First-principles data

When adsorbed CH3 on the Al/Ni-terminated (110) surface of NiAl (cell cross-section 0.94 nm^2) is calculated with optB88-vdW//rev-vdW-DF2 (remark: not checked against measurements; the surface itself rearranges; at best metastable in rev-vdW-DF2; a forced packing, past saturation), the E_ads per adsorbate at 12.8 nm⁻² (average, negative = bound) is -1.08 eV.

When the iridium (111) surface with adsorbed AlF (cell cross-section 1.03 nm^2) is calculated with rev-vdW-DF2 (remark: not checked against measurements), the E_ads per adsorbate at 14.5 nm⁻² (average, negative = bound) is -3.09 eV and the E_ads per adsorbate at 15.5 nm⁻² (average, negative = bound) is -2.92 eV.

When the ruthenium (0001) surface with adsorbed C6H6 (cell cross-section 1.02 nm^2) is calculated with rev-vdW-DF2 (remark: not checked against measurements), the E_ads per adsorbate at 1.0 nm⁻² (average, negative = bound) is -2.45 eV, the E_ads per adsorbate at 2.0 nm⁻² (average, negative = bound) is -2.20 eV and the E_ads per adsorbate at 2.9 nm⁻² (average, negative = bound) is -1.84 eV.

We ran optB88-vdW//rev-vdW-DF2 on an adlayer of cod on Si-terminated IrSi(011) (axes b < a < c) (1.57 nm² cell, cod: 1,5-cyclooctadiene) (remark: not checked against measurements) and found that its E_ads per adsorbate at 0.6 nm⁻² (average, negative = bound) is -1.67 eV, its E_ads per adsorbate at 1.3 nm⁻² (average, negative = bound) is -1.71 eV, its E_ads per adsorbate at 1.9 nm⁻² (average, negative = bound) is -1.75 eV, its E_ads per adsorbate at 2.5 nm⁻² (average, negative = bound) is -1.77 eV, its E_ads per adsorbate at 3.2 nm⁻² (average, negative = bound) is -1.39 eV and its E_ads per adsorbate at 3.8 nm⁻² (average, negative = bound) is -1.12 eV.

We ran r²SCAN+rVV10//rev-vdW-DF2 on the rhodium (211) surface with adsorbed NO (cell cross-section 1.07 nm^2) (remark: the slab's lower magnetic state isn't used) and found that its E_ads per adsorbate at 13.1 nm⁻² (average, negative = bound) is -2.34 eV, its E_ads per adsorbate at 14.1 nm⁻² (average, negative = bound) is -2.22 eV and its E_ads per adsorbate at 16.9 nm⁻² (average, negative = bound) is -1.84 eV.

We ran optB88-vdW//rev-vdW-DF2 on CO adlayer on Si-terminated Mo3Si(110) (cell cross-section 1.35 nm^2) (remark: not checked against measurements; lies above a mixture of thinner and denser layers in rev-vdW-DF2) and found that its E_ads per adsorbate at 6.7 nm⁻² (average, negative = bound) is -1.50 eV, its E_ads per adsorbate at 7.4 nm⁻² (average, negative = bound) is -1.38 eV and its E_ads per adsorbate at 8.9 nm⁻² (average, negative = bound) is -1.23 eV.

We ran r²SCAN+rVV10//rev-vdW-DF2 on an adlayer of dmbd on Al-terminated RuAl(100) (1.07 nm² cell, dmbd: 2,3-dimethylbutadiene) (remark: not checked against measurements) and found that its E_ads per adsorbate at 0.9 nm⁻² (average, negative = bound) is -1.93 eV, its E_ads per adsorbate at 1.9 nm⁻² (average, negative = bound) is -1.74 eV and its E_ads per adsorbate at 2.8 nm⁻² (average, negative = bound) is -1.53 eV.

When adsorbed NO on the Al/Ir-terminated (110) surface of IrAl (cell cross-section 1.02 nm^2) is calculated with RPBE//rev-vdW-DF2 (remark: not checked against measurements; lies above a mixture of thinner and denser layers in rev-vdW-DF2), the E_ads per adsorbate at 8.8 nm⁻² (average, negative = bound) is -0.93 eV.

We ran RPBE//rev-vdW-DF2 on NO adlayer on Si-terminated CoSi2(111) (cell cross-section 1.12 nm^2) (remark: not checked against measurements; the surface itself rearranges; at best metastable in rev-vdW-DF2) and found that its E_ads per adsorbate at 8.1 nm⁻² (average, negative = bound) is -1.23 eV.

When adsorbed CO on the N/Ti-terminated (100) surface of TiN (cell cross-section 1.07 nm^2) is calculated with r²SCAN+rVV10//rev-vdW-DF2 (remark: not checked against measurements; a forced packing, past saturation), the E_ads per adsorbate at 12.1 nm⁻² (average, negative = bound) is -0.74 eV and the E_ads per adsorbate at 13.0 nm⁻² (average, negative = bound) is -0.62 eV.

When an adlayer of CO on Si-terminated C54-TiSi2(111) (1.36 nm² cell) is calculated with rev-vdW-DF2 (remark: not checked against measurements), the E_ads per adsorbate at 0.7 nm⁻² (average, negative = bound) is -1.33 eV, the E_ads per adsorbate at 2.2 nm⁻² (average, negative = bound) is -1.28 eV, the E_ads per adsorbate at 4.4 nm⁻² (average, negative = bound) is -1.19 eV and the E_ads per adsorbate at 6.6 nm⁻² (average, negative = bound) is -0.98 eV.

When AlCl on Al-terminated theta-CuAl2(001) (cell cross-section 1.46 nm^2) is calculated with optB88-vdW//rev-vdW-DF2 (remark: not checked against measurements; lies above a mixture of thinner and denser layers in rev-vdW-DF2), the E_ads per adsorbate at 5.5 nm⁻² (average, negative = bound) is -1.82 eV and the E_ads per adsorbate at 6.8 nm⁻² (average, negative = bound) is -1.80 eV.

When an adlayer of PF3 on Si-terminated Mo5Si3(110) (1.01 nm² cell) is calculated with rev-vdW-DF2 (remark: not checked against measurements; at best metastable in rev-vdW-DF2; a forced packing, past saturation), the E_ads per adsorbate at 6.0 nm⁻² (average, negative = bound) is -0.36 eV.

We ran optB88-vdW//rev-vdW-DF2 on the molybdenum (110) surface with adsorbed AlCl (cell cross-section 1.12 nm^2) (remark: not checked against measurements) and found that its E_ads per adsorbate at 13.4 nm⁻² (average, negative = bound) is -2.04 eV.

We ran r²SCAN+rVV10//rev-vdW-DF2 on an overlayer of PF3 on Si-terminated MnP-type RhSi(011) (axes b < a < c) (cell cross-section 1.58 nm^2) (remark: not checked against measurements) and found that its E_ads per adsorbate at 4.4 nm⁻² (average, negative = bound) is -1.38 eV and its E_ads per adsorbate at 5.1 nm⁻² (average, negative = bound) is -1.36 eV.

We ran rev-vdW-DF2 on AlCl adlayer on Al-terminated Al3Ti(110) (cell cross-section 1.4 nm^2) (remark: not checked against measurements) and found that its E_ads per adsorbate at 0.7 nm⁻² (average, negative = bound) is -2.07 eV, its E_ads per adsorbate at 2.9 nm⁻² (average, negative = bound) is -2.03 eV, its E_ads per adsorbate at 5.7 nm⁻² (average, negative = bound) is -1.99 eV, its E_ads per adsorbate at 7.1 nm⁻² (average, negative = bound) is -1.97 eV and its E_ads per adsorbate at 10.0 nm⁻² (average, negative = bound) is -1.80 eV.